AgGaAl4S8 [P-42m]
functional: DFT-r2SCAN
stiffness matrix element C11: 73.6 GPa
stiffness matrix element C12: 46.9 GPa
stiffness matrix element C13: 28.2 GPa
stiffness matrix element C33: 54.9 GPa
stiffness matrix element C44: 19.4 GPa
stiffness matrix element C66: 51.5 GPa

PrNi2Si2 [I4/mmm]
functional: DFT-r2SCAN
stiffness matrix element C11: 246 GPa
stiffness matrix element C12: 69.3 GPa
stiffness matrix element C13: 93.4 GPa
stiffness matrix element C33: 190 GPa
stiffness matrix element C44: 88.7 GPa
stiffness matrix element C66: 58.5 GPa

D022-TiGa3 [I4/mmm]
functional: DFT-r2SCAN
stiffness matrix element C11: 212 GPa
stiffness matrix element C12: 91.8 GPa
stiffness matrix element C13: 50.7 GPa
stiffness matrix element C33: 211 GPa
stiffness matrix element C44: 82.0 GPa
stiffness matrix element C66: 119 GPa

C4H7LiO6 [P21/c]
functional: r2SCAN+rVV10
stiffness matrix element C44: 4.1 GPa
stiffness matrix element C55: 14.9 GPa
stiffness matrix element C66: 6.6 GPa
stiffness matrix element C15: -2.0 GPa
stiffness matrix element C25: -0.9 GPa
stiffness matrix element C35: -0.2 GPa

Ba2Sn [Pnma]
functional: DFT-r2SCAN
stiffness matrix element C44: 10.0 GPa
stiffness matrix element C55: 13.0 GPa
stiffness matrix element C66: 17.3 GPa

hedenbergite (CaFeSi2O6)
functional: r2SCAN+U
stiffness matrix element C46: -7.2 GPa

C10H8O6Pb [C2/c]
functional: r2SCAN+rVV10
stiffness matrix element C46: -0.4 GPa

Y5Au2Bi [I4/mcm]
functional: DFT-r2SCAN
stiffness matrix element C11: 96.6 GPa
stiffness matrix element C12: 49.6 GPa
stiffness matrix element C13: 51.7 GPa
stiffness matrix element C33: 87.2 GPa
stiffness matrix element C44: 39.7 GPa
stiffness matrix element C66: 15.5 GPa

antiperovskite Fe3PtN
functional: DFT-r2SCAN
stiffness matrix element C11: 331 GPa
stiffness matrix element C12: 161 GPa
stiffness matrix element C44: 65.9 GPa

NdIr4B4 [P42/n]
functional: DFT-r2SCAN
stiffness matrix element C16: 27.9 GPa

Sm3NS3 [Pnma]
functional: DFT-r2SCAN
stiffness matrix element C11: 103 GPa
stiffness matrix element C12: 49.0 GPa
stiffness matrix element C13: 36.9 GPa
stiffness matrix element C22: 151 GPa
stiffness matrix element C23: 52.6 GPa
stiffness matrix element C33: 89.5 GPa

SrNiSi2 [Cmcm]
functional: DFT-r2SCAN
stiffness matrix element C11: 139 GPa
stiffness matrix element C12: 56.1 GPa
stiffness matrix element C13: 41.5 GPa
stiffness matrix element C22: 150 GPa
stiffness matrix element C23: 77.2 GPa
stiffness matrix element C33: 179 GPa

C15H12O2S [P-1]
functional: r2SCAN+rVV10
stiffness matrix element C11: 25.2 GPa
stiffness matrix element C12: 8.8 GPa
stiffness matrix element C13: 9.7 GPa
stiffness matrix element C22: 16.0 GPa
stiffness matrix element C23: 11.7 GPa
stiffness matrix element C33: 17.4 GPa

Ti2Ga3Al3 [Pmmm]
functional: DFT-r2SCAN
stiffness matrix element C11: 192 GPa
stiffness matrix element C12: 86.6 GPa
stiffness matrix element C13: 77.4 GPa
stiffness matrix element C22: 189 GPa
stiffness matrix element C23: 65.2 GPa
stiffness matrix element C33: 183 GPa

Co2Pt2O7 [Fd-3m]
functional: r2SCAN+U
stiffness matrix element C11: 331 GPa
stiffness matrix element C12: 92.2 GPa
stiffness matrix element C44: 74.5 GPa

Li2Nb4O11 [C2/c]
functional: DFT-r2SCAN
stiffness matrix element C44: 85.1 GPa
stiffness matrix element C55: 87.6 GPa
stiffness matrix element C66: 19.9 GPa
stiffness matrix element C15: 4.1 GPa
stiffness matrix element C25: -15.3 GPa
stiffness matrix element C35: 1.3 GPa

HgV2(P2O7)2 [P-1]
functional: r2SCAN+U
stiffness matrix element C44: 66.2 GPa
stiffness matrix element C55: 55.4 GPa
stiffness matrix element C66: 27.3 GPa
stiffness matrix element C14: 12.7 GPa
stiffness matrix element C15: 14.7 GPa
stiffness matrix element C16: -21.8 GPa

ZrNi4Pt [F-43m]
functional: DFT-r2SCAN
stiffness matrix element C11: 344 GPa
stiffness matrix element C12: 154 GPa
stiffness matrix element C44: 110 GPa

Ba2AlS4 [P2_1/m]
functional: r2SCAN+rVV10
stiffness matrix element C46: -2.5 GPa

ZrNi3Zn9 [C2/m]
functional: DFT-r2SCAN
stiffness matrix element C46: -1.1 GPa

Ca4MnN4 [P-1]
functional: DFT-r2SCAN
stiffness matrix element C24: 16.9 GPa
stiffness matrix element C25: 16.2 GPa
stiffness matrix element C26: 3.0 GPa
stiffness matrix element C34: 5.5 GPa
stiffness matrix element C35: -19.0 GPa
stiffness matrix element C36: -8.9 GPa

MgNbRh2 [Fm-3m]
functional: DFT-r2SCAN
remark: elastically unstable
stiffness matrix element C11: 163 GPa
stiffness matrix element C12: 205 GPa
stiffness matrix element C44: 79.5 GPa

La2RhIr3Si4 [P-4m2]
functional: DFT-r2SCAN
stiffness matrix element C11: 246 GPa
stiffness matrix element C12: 140 GPa
stiffness matrix element C13: 128 GPa
stiffness matrix element C33: 253 GPa
stiffness matrix element C44: 80.4 GPa
stiffness matrix element C66: 58.8 GPa

h-ErMnO3
functional: r2SCAN+U
stiffness matrix element C11: 240 GPa
stiffness matrix element C12: 121 GPa
stiffness matrix element C13: 132 GPa
stiffness matrix element C33: 346 GPa
stiffness matrix element C44: 105 GPa